First-principles data

* Li2CuBr2Cl (Cmc2_1, no. 36): r²SCAN+rVV10 magnetization M 0.0 Bohr magnetons per atom
* NaSi5BO12 (P2_1, no. 4): r²SCAN+rVV10 theoretical density 2.14 g/cc, energy relative to competing phases 56 meV atom⁻¹, atomisation energy per atom 6.35 eV atom⁻¹